According to BSE on r²SCAN, ZnAlNOF6 in P3 has a N K-edge linear dichroism of 25.75 Mb and an E_CBM − E_peak for the first N K-edge XANES peak (BSE) of 8.5 eV. According to BSE on r²SCAN, nitrosonium tetrafluoroborate ((NO)(BF4)) in Pnma has a N K-edge linear dichroism of 20.87 Mb and an E_CBM − E_peak for the first N K-edge XANES peak (BSE) of 9.0 eV. According to BSE on r²SCAN, ZnMoN2 in P63mc has a N K-edge linear dichroism of 2.54 Mb and an E_CBM − E_peak for the first N K-edge XANES peak (BSE) of -1.0 eV. At the BSE on r²SCAN level, ZnN2O2F4 in P21/c shows a N K-edge linear dichroism of 23.47 Mb and an E_CBM − E_peak for the first N K-edge XANES peak (BSE) of 6.6 eV. According to BSE on r²SCAN, (CF4)(NOF3) in R3m has a N K-edge linear dichroism of 26.03 Mb and an E_CBM − E_peak for the first N K-edge XANES peak (BSE) of 7.1 eV. At the BSE on r²SCAN level, (NO)(PF6) in R3 shows a N K-edge linear dichroism of 25.91 Mb and an E_CBM − E_peak for the first N K-edge XANES peak (BSE) of 9.5 eV. According to BSE on r²SCAN, (NO)(CO2)(BF4) in P21/m has a N K-edge linear dichroism of 26.34 Mb and an E_CBM − E_peak for the first N K-edge XANES peak (BSE) of 8.6 eV. At the BSE on r²SCAN level, (NF3)(CF4) in R3m shows a N K-edge linear dichroism of 18.93 Mb and an E_CBM − E_peak for the first N K-edge XANES peak (BSE) of 10 eV. At the BSE on r²SCAN level, trifluoramine oxide (NOF3) in Pnma shows a N K-edge linear dichroism of 17.40 Mb and an E_CBM − E_peak for the first N K-edge XANES peak (BSE) of 7.6 eV. According to BSE on r²SCAN, MoNOF7 in Cm has a N K-edge linear dichroism of 24.15 Mb and an E_CBM − E_peak for the first N K-edge XANES peak (BSE) of 7.2 eV.